formula, space group, system, theory, remark, result
"Ir(100) deposited on RuO2(110), coincidence cell 3", -, -, r2SCAN+rVV10, -, work of separation 2.72 J/m²; shortest distance across 1.86 Å; contact potential 0.223 eV
"InxGa1−xAs (x = 0.5)/GaAs1−xSbx (x = 0.6875) heterojunction, (001) orientation, at the in-plane lattice constant of In0.25Ga0.75As", -, -, HSE06+SOC, -, electron barrier from the first layer into the second 0.620 eV; hole barrier from the first layer into the second -0.625 eV; computed first layer's gap 0.731 eV; computed second layer's gap 0.727 eV
ReW7C8, No. 187, -, r2SCAN, -, net magnetic moment 0.0 μB/atom
"Ag(111) deposited on 4H SiC(11-20), coincidence cell 2", -, -, r2SCAN+rVV10, -, shortest distance across 2.25 Å; interface dipole -0.617 eV
CaCO3(10-14) deposited on SrCO3(100), -, -, r2SCAN+rVV10, -, work of separation 0.884 J/m²; shortest distance across 2.38 Å; interface dipole 0.204 eV
F-43m ZnS(110) on R-3m RbDyO2(10-14), -, -, r2SCAN+rVV10, -, work of separation 0.691 J/m²; shortest distance across 1.95 Å; interface dipole 2.66 eV
"Y3Ge4(001) deposited on AlN(10-10), coincidence cell 2", -, -, r2SCAN+rVV10, this method failed a lab check: work of separation, work of separation 1.70 J/m²
"cubic ZnS(110)/ZrSe3(001) heterostructure, coincidence cell 2", -, -, r2SCAN+rVV10 with HSE06 band edges, -, valence offset (film less substrate) -0.965 eV; conduction offset (film less substrate) 1.49 eV
Mo7C3, No. 173, -, r2SCAN, -, formation energy -0.1 eV/atom
"Na(110) deposited on Ge(110), coincidence cell 2", -, -, r2SCAN+rVV10, -, shortest distance across 2.89 Å; interface dipole -1.88 eV
TiCuTlTe3, No. 11, (2 0 -1) face, r2SCAN, perhaps lowered by a distortion, surface energy 0.2 J/m2
Ti(10-11) deposited on cubic CdS(110), -, -, r2SCAN+rVV10, -, shortest distance across 2.31 Å; interface dipole -0.831 eV